Computed values

Experiment gives GaPO4 (C2221) a density of 3.26 g/cm³ (orthorhombic (pseudotetragonal), metastable modification, X-ray density). Within r2SCAN+rVV10, low-cristobalite gallium phosphate is found to have a mass density of 3.44 g cm⁻³, a formation energy with respect to competing phases of 15 meV/atom and a cohesive energy per atom of 5.33 eV atom⁻¹.
Within r2SCAN+rVV10, monoclinic KB2F7 (space group C2) is found to have a mass density of 2.39 g cm⁻³ and a cohesive energy per atom of 5.13 eV atom⁻¹.
Within r2SCAN+D4, HgIBr (space group Pmmn) is found to have a mass density of 6.07 g cm⁻³ and a formation energy with respect to competing phases of 23 meV/atom.
tetragonal WNb2 (space group I4/mmm) was studied in GGA-PBEsol, where its mass density equals 12.18 g cm⁻³ and its DOS at the Fermi level equals 0.95 per eV per atom.
Within r²SCAN, NiRhH2 (space group R-3m) is found to have a mass density of 9.43 g cm⁻³, a formation energy with respect to competing phases of 57 meV/atom, a cohesive energy per atom of 3.65 eV atom⁻¹ and a DOS at the Fermi level of 0.59 per eV per atom.
Within r²SCAN, tetragonal Tc2SrSi2 (space group I4/mmm) is found to have a mass density of 6.06 g cm⁻³, a formation energy with respect to competing phases of 52 meV/atom, a cohesive energy per atom of 5.16 eV atom⁻¹ and a DOS at the Fermi level of 0.51 per eV per atom.
Within r²SCAN, trigonal Hf3Cs6AsF15 (space group P31m) is found to have a mass density of 5.13 g cm⁻³ and a cohesive energy per atom of 4.96 eV atom⁻¹.
Within r²SCAN, hexagonal SnAgY (space group P63mc) is found to have a mass density of 7.34 g cm⁻³, a formation energy with respect to competing phases of -83 meV/atom, a cohesive energy per atom of 4.08 eV atom⁻¹ and a DOS at the Fermi level of 0.13 per eV per atom.
tetragonal Ga5InHg2Ac2 (space group P-4m2) was studied in GGA-PBEsol, where its mass density equals 9.61 g cm⁻³ and its DOS at the Fermi level equals 0.20 per eV per atom.
Within r²SCAN, orthorhombic PtIrGd2H4 (space group Amm2) is found to have a mass density of 11.52 g cm⁻³, a formation energy with respect to competing phases of 33 meV/atom, a cohesive energy per atom of 4.53 eV atom⁻¹ and a DOS at the Fermi level of 0.22 per eV per atom.
Within r²SCAN, orthorhombic Ti3NaN4 (space group Cmmm) is found to have a mass density of 4.70 g cm⁻³, a cohesive energy per atom of 5.82 eV atom⁻¹ and a DOS at the Fermi level of 0.19 per eV per atom.
trigonal Ag6ClF2 (space group P-3m1) was studied in r2SCAN+rVV10, where its mass density equals 8.33 g cm⁻³, its formation energy with respect to competing phases equals 76 meV/atom, its cohesive energy per atom equals 3.10 eV atom⁻¹ and its DOS at the Fermi level equals 0.12 per eV per atom.